First-principles data

| Compound | Space group | Case | Theory | Substitution energy E<sub>sub</sub> [eV] |
|---|---|---|---|---|
| SnGe3O8 | P2/m | Zr substituting for Sn, 1 in 4 | r2SCAN | -5.0 |